Calculated properties

| formula | system | functional | remark | result |
|---|---|---|---|---|
| short-circuited TaN(111)/Hf<sub>0.5</sub>Zr<sub>0.5</sub>O<sub>2</sub>(001)/TaN(111) capacitor with a polar Pca2_1 film and Ta-terminated electrodes | 8 cation planes thick, ordered alloy, rock-salt TaN strained to fit the film, abrupt single-domain model, polarization counted from cubic fluorite, with 1/2 O added for each outermost cation at its top interface, polarized toward the top interface, planes counted from the interface that the polarization points away from | r²SCAN+rVV10 | not checked against measurements; an electrode reconstructed | polar cation–anion offset (out of plane, cation plane no. 8) 0.27 Å |
| (001)-oriented polar orthorhombic ZrO<sub>2</sub> (space group Pca2_1) between short-circuited (110)-oriented molybdenum electrodes | 10 metal-cation planes, bcc Mo coherently strained to the film, abrupt and single-domain, polarization relative to the cubic fluorite phase, counting from the interface the polarization points away from | r²SCAN+rVV10 | not checked against measurements | polar cation–anion offset (out of plane, cation plane no. 8) 0.29 Å; polar cation–anion offset (out of plane, cation plane no. 9) 0.29 Å |